Q: What does r2SCAN with the RPA's correction give for TaPd2Pt (space group I4/mmm)?
A: The mean energy of a set of vacancies with the RPA's correction is 2.14 eV.

Task: estimate the r2SCAN with the RPA's correction result for FeB-type titanium monosilicide.
Answer: mean energy of a set of vacancies with the RPA's correction 2.21 eV